1. cobalt (Co) in Fm-3m, Ag solute atom at the (111) surface, unreconstructed, with the B step (close-packed, with a triangular microfacet), on the vicinal (332) surface with terraces 11.3 Å wide, one Ag per 7.3 Å of step, with Ag in place of a top-layer Co atom in the terrace's middle: r²SCAN+rVV10 on rescaled PBEsol geometries μ(Ag) 0.0 Bohr magnetons
2. zirconium diboride (ZrB2) in P6/mmm, Si diffusing by the vacancy mechanism, on Zr's site, paired with a vacancy of Zr: DFT (r2SCAN) (remark: this method missed its lab check; may not be converged with the cell's size) activation energy of diffusion at a fixed vacancy concentration 3.32 eV
3. bilayer of GaSe-type GaInS2 (S-Ga-In-S from the bottom) midway between AbbA BaaB and AbbA CbbC stacking, sites lettered from the bottom, anions in capitals: optB86b-vdW (remark: not checked against measurements) energy vs. the AbbA BaaB stacking 14.69 meV per unit cell, interlayer separation measured between the facing planes of atoms 3.155 Å, electrostatic potential offset between vacuum plateaus (top minus bottom) -668.3 mV
4. gaseous Zr(SiH3)(NMe2)3⁻, doublet, anion of: tris(dimethylamido)(silyl)zirconium: ωB97X-D3(BJ) minimum Hirshfeld spin population on a single dimethylamido ligand 0.03, maximum Hirshfeld spin population on a single dimethylamido ligand 0.08
5. HfO2(001) (monoclinic, clean surface), ordered monolayer of the carboxylic acid C13H23F3O2 (R-COOH → RCOO* + H*, R = 12,12,12-trifluorododecyl, H* on a surface anion): r²SCAN+rVV10 on rev-vdW-DF2 geometries (remark: not checked against measurements; the surface may rebuild to a lower form; a small difference, which magnifies errors; at one density or more, includes a rearrangement of the surface) differential reaction energy per molecule from 2.53 to 3.79 molecules/nm² (negative = favorable) -3.5 eV
6. InSb (F-43m) with S on 3.12% of the Sb sites (4.5×10²⁰ cm⁻³), periodic array of neutral dopants, at the undoped r2SCAN+rVV10 lattice, no spin-orbit coupling: HSE06 on r²SCAN geometries (remark: not checked against measurements) root-mean-square matrix element for electron scattering by dopants, multiplied by the cell volume, at wavevector transfer 0.83 Å⁻¹ and 0.74 eV from the band edge 320 eV Å³
7. 5-fold site on the ScF3(100) surface, reaction Sc* + 3 F* + THF(g) → Sc vacancy + ScF3(THF)(g) at a top Sc atom (originally bonded to 5 F), 1.62 nm² cell: RPBE//r²SCAN+rVV10 (remark: not checked against measurements; includes a rearrangement of the surface; the vacancy's form may be peculiar to r2SCAN+rVV10) overall reaction energy, normalised to the number of atoms removed 3.54 eV
8. dissociation of adsorbed AlHI2 into AlHI* and I* on Al-terminated NiAl(100): RPBE//rev-vdW-DF2 (remark: the saddle has no imaginary mode on a rigid slab; an earlier saddle may be higher) barrier height from the adsorbed reactant to the transition state 0.00 eV, E_TS relative to the gas-phase reactant -1.97 eV
9. magnesium oxide (MgO) in Fm-3m, N dopant on an O site next to a vacant O site, charge 0, spin 1/2, about C2v symmetry, nucleus: O with 6 Mg at 2.06 to 2.14 Å, 3.68 Å from the atom with the most spin, mean of 4 alike: r²SCAN on HSE06 geometries (remark: in a test radical the isotropic part was over 25% off the all-electron value) Fermi contact hyperfine coupling a_iso of ¹⁷O -8.10 MHz, uniaxial hyperfine constant b of the oxygen-17 nucleus (A∥ = a + 2b) -2.20 MHz
10. Mg/W co-substituted Pca2₁ Hf0.5Zr0.5O2 (Mg on 6.25% of cation sites, W on 6.25% of cation sites), stress-free, one quasi-random Hf14Zr14Mg2W2O64 cell, uniform polarization reversal with the polar and spacer layers swapping roles: DFT (r2SCAN) (remark: not checked against measurements; another path to the same state is lower) switching barrier E_b 44.5 meV per formula unit
11. atomic chlorine occupying a subsurface interstice of silicon/titanium-terminated Ti5Si3(0001), 2.1 Cl atoms/nm², most stable site up to 2.15 Å deep: rev-vdW-DF2 (remark: run without spin, though it may be magnetic) smallest of the three chlorine vibration frequencies in the rigid-lattice approximation 286 cm-1, middle of the three vibrational frequencies of Cl (host atoms fixed) 312 cm-1, Cl vibrational frequency (highest of three modes, frozen lattice) 313 cm-1
12. near-interface V_Si in the HfO2/SiO2/Si(110) gate stack, 0.6 Å into the Si from interface 4, the lower (110) face of Si against SiO2, at a site bonded to 1 O + 3 Si: hybrid DFT (HSE06) (remark: one site in one model; this method missed its lab check) 29Si isotropic hyperfine interaction at the main spin-bearing atom, charge state +1 -416.9 MHz
13. rutile GeO2 (P42/mnm) with a 2.08% Ta fraction on the Ge sublattice (7.5×10²⁰ cm⁻³), periodic array of neutral dopants, at the undoped r2SCAN lattice, no spin-orbit coupling: DFT (r2SCAN) (remark: not checked against measurements; dopant states pin the Fermi level, so the carrier count is an estimate) Fermi energy measured from the bottom of the conduction band for rigid filling of the undoped host bands with as many electrons 0.427 eV, density of states at E_F with the host bands unperturbed and E_F shifted to give the same electron concentration 7.9e+20 per eV per cm³
14. layered hexagonal phase of Al0.67Sc0.33N containing calcium at 2.08% and silicon at 2.08% of the cation sites, constrained to stay flat, stress-free, one quasi-random Al30Sc16SiCaN48 cell: DFT (LDA) (remark: not checked against measurements) ΔE relative to wurtzite 38.5 meV per formula unit
15. wurtzite ZnO in P63mc, interstitial O, net spin 1 μB at charge +1 and 0 μB at charge 0: DD-r²SCAN (0/+) level relative to the valence band maximum 1.04 eV, (0/+) level's depth below the conduction band minimum 2.31 eV
16. bromellite (beryllium oxide), Pt in an interstitial position: DFT (r2SCAN) minimum Pt–Be interatomic distance in charge state -4 2.01 Å
17. O interstitial near the amorphous Al2O3/amorphous InGa3Zn2O8 interface, 4.4 Å into the amorphous InGa3Zn2O8 from interface 1, bonded to 1 In + 2 O at charge +2, bonded to 1 Ga + 1 In + 1 Zn at charge -2: DFT (r2SCAN) (remark: one site in one model; its depth differs with its charge; the same calculation in HSE06 missed its lab check) disproportionation energy U_eff for 2 D^q → D^(q+1) + D^(q−1), q = +1 0.19 eV
18. hexagonal boron nitride, Mg dopant on a B site next to a vacant N site, at the measured lattice, charge -1, spin 1/2, about Cs symmetry: r²SCAN on HSE06 geometries total spin population on the B atoms 0.77 electrons, total spin population on the Mg atoms 0.08 electrons, total spin population on the N atoms 0.15 electrons
19. GaSe, 4 layers, AbbA CaaC AccA CbbC stacking order, sites lettered from the bottom, anions in capitals: rev-vdW-DF2 with spin-orbit coupling (remark: not checked against measurements) proportion of the conduction-band-edge state localised in layer 1 from the bottom 21 %, proportion of the conduction-band-edge state localised in layer 2 from the bottom 29 %, proportion of the conduction-band-edge state localised in layer 3 from the bottom 29 %, proportion of the conduction-band-edge state localised in layer 4 from the bottom 21 %
20. the reactant complex of the gas-phase protolysis WO2(NH2)Cl + NH3 → WO2(NH2)2 + HCl, singlet: ωB97X-D3(BJ) distance between the W and Cl atoms whose bond is broken in the reaction 2.36 Å, Mayer bond order of the W–Cl bond broken in the reaction 0.91, distance between the H and N atoms whose bond is broken in the reaction 1.02 Å, Mayer bond order of the H–N bond broken in the reaction 0.97, W–N separation for the bond created by the reaction 2.33 Å, Mayer bond order (MBO) of the W–N bond created during the reaction 0.39
21. perovskite BaZrO3 supercell of 8 formula units with 2 Zr replaced by Nb and 1 Ba removed, lowest arrangement found, stress-free, space group R-3m, pseudocubic axes a ≤ b ≤ c: r²SCAN+rVV10 (remark: this method missed its lab check) soft-mode frequency ω_s in the a direction 82 cm-1, soft-mode frequency ω_s in the b direction 82 cm-1, c-axis soft-mode frequency 82 cm-1, relative weight of the soft mode in the phonon part of the permittivity (E ∥ a) 0.11, soft-mode fraction of the ionic dielectric constant along b 0.11, relative weight of the soft mode in the phonon part of the permittivity (E ∥ c) 0.11
22. zinc-blende cadmium telluride in F-43m, Ru dopant on a Cd site: r²SCAN+rVV10 minimum Ru–Te interatomic distance in charge state -1 2.67 Å, off-center displacement of Ru (charge state -1) 0.06 Å
23. amorphous InZnO_x (In/Zn = 1/3), Zn atom (bonded to 5 O; 3.17 Å from the defect) at an O vacancy holding one H (charge +1; as H on metal; the missing O was bonded to 1 In and 3 Zn; nearest metals Zn at 1.7 Å, Zn at 2.2 Å, In at 2.2 Å, Zn at 2.5 Å and Zn at 3.2 Å): LAK on r²SCAN geometries (remark: such values missed their lab check; a learned potential made the glass) zinc-67 quadrupolar coupling C_Q 17.2 MHz
24. Si0.5Ge0.5(100)-(2×1), with one H on each dimer atom, etch step (*Ge)2(*SiH)Ge• + NF3(g) → (*Ge)2(*SiH)GeF + NF2(g) (the dangling bond taking F from NF3), 1.22 nm² cell: HSE06-D3(BJ)//r²SCAN+rVV10 with a ωB97M-V cluster correction (remark: not checked against measurements; one random arrangement of the alloy) adsorption energy E_ads before reaction (negative = exothermic) -0.14 eV, energy of the separated products relative to the separated reactants -2.29 eV, ΔE (separated reactants → adsorbed products) -2.44 eV, desorption energy of the gas-phase product 0.15 eV
25. cation-deficient wurtzite Zn0.67Mg0.33O with 4.17% of cation sites vacant to compensate Si on 4.17% of cation sites, stress-free, one quasi-random Zn28Mg16Si2O48 cell, uniform polarization reversal through the layered hexagonal structure: DFT (LDA) (remark: not checked against measurements) switching barrier E_b 36.4 meV per formula unit, energy offset of the reversed-polarization state from the starting state, without dopant migration -4.3 meV per formula unit, half of the polarisation reversal 2P_s along the c-axis 82.5 μC cm⁻²
26. amorphous InGaO_x (In/Ga = 2/1), Ga atom (bonded to 5 O at 1.84 to 2.08 Å), defect-free, quenched sample 6: LAK on r²SCAN geometries (remark: such values missed their lab check; a learned potential made the glass) ⁷¹Ga quadrupole coupling constant (C_Q) 10.4 MHz
27. pristine Rh(111) slab, band of the bend of CH bonded to two C and Rh (mixed with the C-C stretch of CH bonded to two C and Rh; the 3rd highest in wavenumber of 6 such; 2 modes per cell) at the reacting site before the step C5H5* + H* → CpH (earlier: CpH dissociates at a bond to H), 1.0 nm² cell: rev-vdW-DF2 (remark: such values missed their lab check in r2SCAN+rVV10) mean harmonic wavenumber weighted by IR intensity 1028 cm-1
28. cobalt disilicide (CoSi2) in Fm-3m, Ca diffusing by the vacancy mechanism, on Si's site, paired with a vacancy of Si: DFT (r2SCAN) (remark: this method missed its lab check; an upper bound) activation energy of diffusion at a fixed vacancy concentration 0.20 eV
29. amorphous 1:2:1 indium-gallium-zinc oxide, O atom (bonded to 1 In and 2 Ga; 2.84 Å from the defect) at an O vacancy (charge 0; the missing O was bonded to 2 Ga and 1 Zn; nearest metals Ga at 1.6 Å, Ga at 1.9 Å, Zn at 2.6 Å, Ga at 3.0 Å and Ga at 3.1 Å): DFT (r2SCAN) (remark: such values missed their lab check; a learned potential made the glass) ¹⁷O QCC (C_Q) 5.82 MHz, EFG tensor asymmetry 0.56
30. rhodium silicide (RhSi) in Pnma, chlorine trapped by the rhodium vacancy, Cl next to 4 Si and 1 Rh, including the vacancy's formation, Cl taken from HCl with release of H2, removed Rh referred to the pure element: PBEsol on rescaled r²SCAN geometries (remark: not checked against measurements) energy of solution ΔE_sol (ZPE not included) 4.91 eV, energy of solution corrected for zero-point vibrations using r2SCAN frequencies 4.91 eV
31. reactant complex of the gas-phase protolysis MoH2(EtCp)2 + HCOOH → MoH2(EtCp)(HCOO) + EtCpH, singlet; EtCpH: 1-ethylcyclopentadiene: ωB97X-D3(BJ) distance between the Mo and C atoms whose bond is broken in the reaction 2.23 Å, Mayer bond order of the Mo–C bond broken in the reaction 2.41, distance between the H and O atoms whose bond is broken in the reaction 1.00 Å, Mayer bond order of the H–O bond broken in the reaction 0.86, Mo–O separation for the bond created by the reaction 3.66 Å, Mayer bond order (MBO) of the Mo–O bond created during the reaction 0.00
32. Cl substituting for Al at the Σ5 (210)[001] symmetric tilt grain boundary in CsCl-type RuAl, 0.84 solute atoms per nm²: RPBE (remark: not checked against measurements) E_seg at the most stable site vs. the same site type in bulk RuAl (negative if bound) -1.20 eV